TmPdSn (P-62m, no. 189) by r2SCAN => crystallographic density Dx 10.40 g/cc, E_hull (compound itself excluded from the hull) -103 meV/atom, density of states at the Fermi energy 0.37 per eV per atom
In2GeTe (I-42d) by r2SCAN+rVV10 => crystallographic density Dx 5.54 g/cc, E_hull (compound itself excluded from the hull) 6 meV/atom, cohesive energy (E_coh) 3.18 eV per atom
LuAlO3 (Pnma) by r2SCAN => crystallographic density Dx 8.37 g/cc, E_hull (compound itself excluded from the hull) 8 meV/atom, cohesive energy (E_coh) 6.90 eV per atom; vs experiment: density 8.34 g/cm³ (perovskite, single crystal)
Al5Se8 (F-43m, no. 216) by r2SCAN+rVV10 => crystallographic density Dx 4.53 g/cc, E_hull (compound itself excluded from the hull) 68 meV/atom, cohesive energy (E_coh) 3.99 eV per atom, density of states at the Fermi energy 0.59 per eV per atom
wurtzite BeTe (P63mc) by r2SCAN+rVV10 => crystallographic density Dx 5.06 g/cc, cohesive energy (E_coh) 3.65 eV per atom; vs experiment: BeTe (F-43m): density 5.09 g/cm³, cohesive energy 661 kJ/mol (heats of formation)
GaTi3N2 (P6_3/mmc, no. 194) by r2SCAN => crystallographic density Dx 5.68 g/cc, cohesive energy (E_coh) 5.93 eV per atom, density of states at the Fermi energy 0.579 per eV per atom
Ba18Sr35ZnO54 (P1, no. 1) by r2SCAN => crystallographic density Dx 5.40 g/cc, E_hull (compound itself excluded from the hull) 36 meV/atom, cohesive energy (E_coh) 5.20 eV per atom
GaZr4N3 (P6_3/mmc, no. 194) by r2SCAN+rVV10 => crystallographic density Dx 7.08 g/cc, E_hull (compound itself excluded from the hull) 36 meV/atom, cohesive energy (E_coh) 6.84 eV per atom, density of states at the Fermi energy 0.24 per eV per atom
Cu2ScO4 (C2/c, no. 15) by r2SCAN => crystallographic density Dx 5.67 g/cc, E_hull (compound itself excluded from the hull) 6 meV/atom, cohesive energy (E_coh) 5.11 eV per atom
Gd3InO6 (R-3) by r2SCAN => crystallographic density Dx 7.53 g/cc, E_hull (compound itself excluded from the hull) 8 meV/atom, cohesive energy (E_coh) 6.40 eV per atom
SnSe3 (P21/m) by r2SCAN+rVV10 => crystallographic density Dx 5.42 g/cc, E_hull (compound itself excluded from the hull) 153 meV/atom, cohesive energy (E_coh) 3.07 eV per atom, density of states at the Fermi energy 0.14 per eV per atom
dmitryivanovite (CaAl2O4) by r2SCAN+rVV10 => crystallographic density Dx 3.04 g/cc, E_hull (compound itself excluded from the hull) 29 meV/atom, cohesive energy (E_coh) 6.37 eV per atom; vs experiment: density 2.981 g/cm³ (298 K)
Mg16S15Br (I-43m) by r2SCANh => crystallographic density Dx 2.14 g/cc, E_hull (compound itself excluded from the hull) 93 meV/atom
Na2Ag5Zn5 (Pmmm, no. 47) by r2SCAN => crystallographic density Dx 6.88 g/cc, E_hull (compound itself excluded from the hull) 18 meV/atom, cohesive energy (E_coh) 2.05 eV per atom, density of states at the Fermi energy 0.33 per eV per atom
Zr15IrO32 (P1, no. 1) by r2SCAN => crystallographic density Dx 6.09 g/cc, E_hull (compound itself excluded from the hull) 37 meV/atom, cohesive energy (E_coh) 7.35 eV per atom
MgCd2Zn2S5 (I-4m2, no. 119) by r2SCAN => crystallographic density Dx 4.00 g/cc, E_hull (compound itself excluded from the hull) 25 meV/atom, cohesive energy (E_coh) 3.18 eV per atom